{"compound": "Nb4VC4", "space_group": "I4/m", "method": "MACE-MPA-0 (machine-learned potential)", "remark": "without LO-TO splitting", "top zone-centre optical mode [1/cm]": 707}
{"compound": "TiTa₂Mo₆", "space_group": "P3̄1m, trigonal", "method": "SevenNet-0 (machine-learned potential)", "elastic constant C44 [GPa]": 34.53, "polycrystalline Poisson's ratio ν (Hill average)": 0.417, "vL (polycrystal) [km/s]": 5.024, "transverse elastic wave velocity in the polycrystal [km/s]": 1.893, "Debye temperature (elastic) [K]": 251.3}
{"compound": "Co₂Pt", "space_group": "Cmcm, orthorhombic", "system": "++−− spin pattern", "method": "HSE06", "remark": "doubtful", "relative energy vs. the run started with all spins parallel [meV per Co atom]": 142.2}
{"compound": "ordered Cd₀.₂Zn₀.₈O", "space_group": "I4/mmm, tetragonal", "method": "r²SCAN", "CBM effective mass [m_0]": 0.19}
{"compound": "BaP2O4H4", "space_group": "Ccce", "system": "+0.5% uniaxial strain along [001]", "method": "r²SCAN+D4", "CBM effective mass [m_0]": 0.72}
{"compound": "RbTe", "space_group": "P6̄2m, hexagonal", "system": "pressure: 0.5 GPa", "method": "r²SCAN", "a-axis length [angstrom]": 9.895, "lattice parameter c [angstrom]": 6.617, "calculated density [g cm⁻³]": 3.784, "average distance from each atom to its closest neighbor [angstrom]": 3.242}
{"compound": "Pt₂Au₃", "space_group": "R3̄m, rhombohedral", "system": "pressure: 8 GPa", "method": "rMS-RPBEl", "average volume per atom [A^3/atom]": 15.6}
{"compound": "WC-type molybdenum monocarbide", "system": "(0001) biaxial strain, ε = +0.75%", "method": "mBEEF", "average volume per atom [A^3/atom]": 10.3}
{"compound": "CaCu2O2", "space_group": "I41/amd", "method": "optB88-vdW", "calculated band gap [eV]": 1.56}
{"compound": "chalcopyrite cadmium silicon arsenide", "space_group": "I4̄2d, tetragonal", "method": "HSE06", "a-axis length [angstrom]": 5.913, "lattice parameter c [angstrom]": 10.95, "calculated density [g cm⁻³]": 5.037, "average distance from each atom to its closest neighbor [angstrom]": 2.435, "smallest first-neighbour distance of arsenic [angstrom]": 2.363, "largest As–ligand distance in the first coordination shell [angstrom]": 2.651, "measured": "a = 5.884, c = 10.882 Å (chalcopyrite, 298 K), density 5.12 g/cm³ (chalcopyrite, X-ray density, X-ray diffraction)"}
{"compound": "MoWCo₄Ni₂", "space_group": "Cmmm, orthorhombic", "system": "(010) biaxial strain, ε = -2.4%", "method": "HSE12+SOC", "near-Fermi-level density of states (DOS, window half-width ≈ 0.2 eV) [states/eV per atom]": 0.426}
{"compound": "Hf₃TiC₂S₂", "space_group": "P3̄m1, trigonal", "system": "+2.4% (0001) biaxial strain, out-of-plane dimension fixed", "method": "r²SCAN", "remark": "doubtful: the average over energy may be far from the value at the Fermi level itself, and can even change the other way", "near-Fermi-level density of states (DOS, window half-width ≈ 0.4 eV) [states/eV per atom]": 0.241}
{"compound": "Rh₂Au", "space_group": "P3̄m1, trigonal", "method": "RPA@PBEsol", "remark": "doubtful: it includes the strain energy of another functional's geometry", "formation energy [eV per atom]": 0.13}
{"compound": "Mn₂C", "space_group": "I4/mcm, tetragonal", "method": "GGA-PBEsol", "near-Fermi-level density of states (DOS, window half-width ≈ 0.2 eV) [states/eV per atom]": 0.991, "spin polarisation in the vicinity of the Fermi level [%]": -7.48, "maximum atom-resolved spin moment [μ_B]": 0.286}
{"compound": "HfZrMg4", "space_group": "Immm", "method": "LDA", "remark": "doubtful: it includes the strain energy of another functional's geometry", "formation energy [eV per atom]": 0.16}
{"compound": "V₈Ta", "space_group": "I4/mmm, tetragonal", "system": "(001) biaxial strain, ε = +1.5%", "method": "MVS", "near-Fermi-level density of states (DOS, window half-width ≈ 0.2 eV) [states/eV per atom]": 1.484}
{"compound": "Mg₆Co₄ZnCdSi₄", "space_group": "Cm, monoclinic", "system": "in the Mg₆Ir₄ZnCdSi₄ lattice", "method": "r²SCAN", "average distance from each atom to its closest neighbor [angstrom]": 2.563, "mean Co-site bond distance (CN = 3) [angstrom]": 2.400}
{"compound": "WCr₂PtC", "space_group": "P4/mmm, tetragonal", "method": "TM", "formation energy [eV per atom]": -0.05}
{"compound": "arsenic pentachloride", "space_group": "C2/m, monoclinic", "system": "pressure: 1.5 GPa", "method": "r²SCANh", "calculated band gap [eV]": 2.25}
{"compound": "TiCu2Al", "space_group": "P4/mmm", "method": "HISS", "magnetic moment [Bohr magnetons per atom]": 0.26}
{"compound": "CoRh₃Sb₄P₄", "space_group": "P1, triclinic", "method": "HSE06", "calculated band gap [eV]": 0.59}
{"compound": "RuIrNi₃Al₅", "space_group": "P4mm, tetragonal", "system": "(001) biaxial strain, ε = +1%", "method": "r²SCAN", "a-axis length [angstrom]": 2.971, "lattice parameter c [angstrom]": 14.16, "calculated density [g cm⁻³]": 8.025, "average distance from each atom to its closest neighbor [angstrom]": 2.517, "smallest first-neighbour distance of nickel [angstrom]": 2.490, "largest Ni–ligand distance in the first coordination shell [angstrom]": 2.971}
{"compound": "BaAgCuPb2", "space_group": "P4/nmm", "method": "r²SCAN", "calculated density [g cm⁻³]": 8.982, "average distance from each atom to its closest neighbor [angstrom]": 2.944, "a-axis length [angstrom]": 4.901, "lattice parameter c [angstrom]": 11.13, "mean distance between the Pb site and its first-shell neighbors [angstrom]": 2.826}
{"compound": "Zr₂Ta₂C₃", "space_group": "C2/m, monoclinic", "method": "r²SCAN", "average volume per atom [A^3/atom]": 13.5}